{"formula": "SrAuGa2Ge", "sg": "Imm2", "xc": "r²SCAN", "nearest neighbours (Au–Ga) [Å]": 2.54, "nearest neighbours (Au–Ge) [Å]": 2.64, "nearest neighbours (Sr–Ga) [Å]": 3.38}
{"formula": "Cs3TlAs2", "sg": "Ibam", "xc": "r2SCAN+rVV10", "theoretical band gap [eV]": 0.66}
{"formula": "barium zinc tin silicide (Ba2Zn2SnSi)", "sg": "P-6m2", "xc": "r²SCAN", "reflectance (450 nm) [%]": 36, "reflectance (550 nm) [%]": 37, "reflectance (633 nm) [%]": 44, "reflectance (650 nm) [%]": 46}
{"formula": "C13H18Cl2FeN4O", "sg": "P1", "xc": "r2SCAN+rVV10", "bulk modulus [GPa]": 15}
{"formula": "C18H17N3O", "sg": "P2_1/m", "xc": "r2SCAN+rVV10", "electrons per atom (filled shells, C 2p)": 2.8, "band centre from the valence band top (filled shells, C 2p) [eV]": -5.00, "electrons per atom (filled shells, H 1s)": 0.7, "band centre from the valence band top (filled shells, H 1s) [eV]": -5.64, "electrons per atom (filled shells, O 2p)": 4.7, "band centre from the valence band top (filled shells, O 2p) [eV]": -2.79}
{"formula": "Ca6Mg5Zn intermetallic", "sg": "Cmmm", "xc": "r²SCAN", "bulk modulus [GPa]": 27}
{"formula": "Rh4PtZn2Ga intermetallic", "sg": "P4/mmm", "xc": "r²SCAN", "mean interband ε2 from 800 to 2500 nm": 44}
{"formula": "TaFeRhIr intermetallic", "sg": "I-4m2", "xc": "r²SCAN", "formation energy [eV/atom]": -0.49}